Simulation summary

PET-OMat, Reuss's bound at 300 K (on a structure that the potential relaxed and DFT didn't) run on Li2UF6 [P321] finished: bulk modulus in the Reuss approximation at room temperature computed with a machine-learned force field = 44 GPa